DFT results

formula & symmetry & case & method & calculated energy gap [eV] \\
\hline
Y6Sn3N2 & I4/mmm & - & HSE06 & 0.00 \\
SrCa2Zn3 & P4/mmm & (110) surface, 5.2 Å film & PBEsol & 0.00 \\